Crystal & Symmetry & System & Theory & Remark & Result \\
\hline
hexagonal ordered Ta$_{0.375}$Nb$_{0.625}$N & P-6m2, #187 & nitrogen-site carbon (CN) (site 1 of 4), 12.5% C doping & BEEF-vdW & - & density of electronic states g(E) within roughly 0.4 eV on either side of the Fermi level 0.241 states/eV per atom \\
monoclinic Cd$_3$Zn$_5$S$_5$Se$_3$ & Cm, #8 & - & DFT-HSE06 & - & calculated max. energy gap near E$_F$ 2.237 eV; calculated highest occupied to lowest unoccupied eigenvalue gap 2.237 eV \\
monoclinic CsCOF$_3$ & P2$_1$/c, #14 & oxygen-site nitrogen (NO), 1 out of 4 & DFT-r2SCAN & - & total spin magnetic moment of the cell 1 μ_B; largest on-site spin moment 0.440 μ_B \\
tetragonal HfZrNb$_2$Sn$_2$ & I4mm, #107 & tin-site aluminum (AlSn) (next to 4 Hf, 4 Nb and 1 Zr), 1 out of 10 & r2SCAN+rVV10+SOC & doubtful: it includes the strain energy of another functional's geometry & substitutional energy 0.37 eV \\
monoclinic Ga$_3$Al$_5$N$_7$As & Cm, #8 & neutral gallium vacancy (VGa) (site 1 of 3), 32-atom supercell, referenced to the pure elements & PET-OMat-S (machine-learned potential) & - & formation enthalpy 1.73 eV \\
trigonal GeBiTe$_3$ & P-31m, #162 & 2D slab, N = 2 layers & HSE06+D3(BJ) & - & calculated bandgap energy 1.24 eV \\
hexagonal Yb$_5$Si$_3$ & P6$_3$/mcm, #193 & - & DFT-PBEsol & - & lowest ω$_{opt}$(Γ) (< 0 if imaginary) 19.75 cm^-1 \\
orthorhombic Zr$_4$CoNi & Cmme, #67 & - & DFT-r2SCAN & - & density of electronic states g(E) within roughly 0.4 eV on either side of the Fermi level 1.103 states/eV per atom \\
hexagonal Ta$_5$MoN$_6$ & P-6, #174 & neutral tantalum vacancy (VTa) (site 1 of 4), periodic cell with 36 atoms & DFT-r2SCAN & - & density of electronic states g(E) within roughly 0.4 eV on either side of the Fermi level 0.186 states/eV per atom \\
cubic Cu$_3$AsS$_4$ & P-43m, #215 & copper-site iron (FeCu), 1 out of 12 & DFT-r2SCAN & - & density of electronic states g(E) within roughly 0.4 eV on either side of the Fermi level 0.299 states/eV per atom; near-E$_F$ spin polarization 5.01 %; total spin magnetic moment of the cell 3.807 μ_B; largest on-site spin moment 3.261 μ_B \\
rhombohedral ordered GeSe$_{0.5}$Te$_{0.5}$ & R3m, #160 & (11-20) slab, 4.1-Å-thick slab & DFT-r2SCAN & - & E$_{vac}$ − E$_{VBM}$ 5.06 eV \\
thortveitite-type Lu$_2$Si$_2$O$_7$ & - & lutetium-site barium (BaLu), 1 out of 6 & vdW-DF-cx & doubtful: the moment doesn't fit the electron count, so bands are partly filled on this k-mesh & total spin magnetic moment of the cell 0.851 μ_B; largest on-site spin moment 0.131 μ_B \\
hexagonal Hf$_4$GeC$_2$P & P-6m2, #187 & - & DFT-PBEsol & - & heat of formation -1.03 eV atom⁻¹ \\
trigonal BaFeO$_6$I & P312, #149 & - & DFT-r2SCAN & not the ground state & largest on-site spin moment 4.054 μ_B \\
Ca2Ir2GaSi & P4mm & neutral H interstitial, 24-atom cell, from the pure elements & SevenNet-0 (machine-learned potential) & - & formation enthalpy -0.44 eV \\
monoclinic ordered Si$_{0.5}$Ge$_{0.25}$Sn$_{0.25}$ & P2/m, #10 & (100) slab, 6.7 Å layer with hydrogen surface passivation & r2SCAN+rVV10 & - & electron affinity (EA) 3.89 eV \\